Computed values

3-atom Co cluster on the clean C-type (bixbyite) In2O3(111) surface, most stable structure found, including reactions with the surface by r²SCAN+rVV10 (remark: it reacts with the surface, and a lower structure may well be missing; its magnetic state differs between methods) -> shortest Co-Co distance in the cluster 2.35 Å, shortest distance to a surface O atom 1.80 Å, net Bader charge of the cluster 2.13 e, net Hirshfeld spin moment of the cluster 5.6 μ_B, adhesion energy relative to the free cluster frozen in its supported geometry (positive = bound) 7.34 eV
5-atom Co cluster supported on TiN(111), where a full O layer sits in the lattice sites of the next N layer and one O in three bears H, most stable isomer not lying flat on the surface by r²SCAN+rVV10 (remark: an idealized termination) -> shortest Co-Co distance in the cluster 2.19 Å, shortest distance to a surface O atom 1.87 Å, net Bader charge of the cluster 0.84 e, net Hirshfeld spin moment of the cluster 10.0 μ_B, adhesion energy relative to the free cluster frozen in its supported geometry (positive = bound) 4.04 eV